First-principles data

HSE gives the (101̄0) La₃RhPt₂Sn₃ surface [P6̄2m] (19.7 Å film) (remark: doubtful: it includes the strain energy of another functional's geometry) a surface energy per unit area of 1.16 J/m^2.
r²SCAN gives the (100) Ti₂NiAl surface [I4/mmm] (10.3 Å film) a surface energy per unit area of 1.92 J/m^2.
GGA-PBEsol predicts that the (112̄0) ordered Cd₀.₅Zn₀.₅Se surface [R3m] (8.3 Å film) has a surface energy per unit area of 0.32 J/m^2.
vdW-DF-cx gives the (001) La₄Pd₂Ag₅ surface [P2/m] (8.9 Å film) (remark: doubtful: it includes the strain energy of another functional's geometry) a surface energy per unit area of 1.38 J/m^2.
HSE predicts that the (100) Mg₂LaPt₂ surface [I4/mmm] (6.1 Å film) (remark: doubtful: it includes the strain energy of another functional's geometry) has a surface energy per unit area of 1.08 J/m^2.
PET-OMat-S (machine-learned potential) predicts that the (110) Ta₃Cr surface [P4/mmm] (8.9 Å film) has a surface energy per unit area of 2.37 J/m^2.
PET-OMat-S (machine-learned potential) predicts that the (110) surface of Sr2Au2Bi [Cmmm] (9.0 Å film) has a surface energy per unit area of 0.62 J/m^2.
HSE predicts that the (11-20) surface of TiCrAlC [P-6m2] (4.4 Å film) (remark: doubtful: it includes the strain energy of another functional's geometry) has a surface energy per unit area of 2.42 J/m^2.
GGA-PBEsol predicts that the (110) surface of Rh4Pt5Zn [P4/mmm] (7.7 Å film) has a surface energy per unit area of 2.39 J/m^2.
PET-OMat-S (machine-learned potential) gives the (0001) Ru₄Co surface [R3̄m] (10.6 Å film) a surface energy per unit area of 2.19 J/m^2.
SCAN predicts that the (112̄0) AgAlSe₂ surface [R3̄m] (5.6 Å film) (remark: doubtful: it includes the strain energy of another functional's geometry) has a surface energy per unit area of 0.46 J/m^2.
mBEEF predicts that the (101) Mg₂HfZn₃ surface [P4/mmm] (12.0 Å film) (remark: doubtful: it includes the strain energy of another functional's geometry) has a surface energy per unit area of 1.33 J/m^2.
vdW-DF-cx gives the (100) surface of Zn2NBr [Pna21] (9.3 Å film) (remark: doubtful: it includes the strain energy of another functional's geometry) a surface energy per unit area of 0.96 J/m^2.
GGA-PBEsol gives the (100) FrTl₂Cl₃ surface [I4/mmm] (7.0 Å film) a surface energy per unit area of 0.19 J/m^2.
PBEsol+SOC gives the (10-10) surface of UCuGa [P63/mmc] (4.0 Å film) a surface energy per unit area of 1.57 J/m^2.
r²SCAN predicts that the (100) CuIrS₂ surface [C2/m] (11.7 Å film) has a surface energy per unit area of 0.97 J/m^2.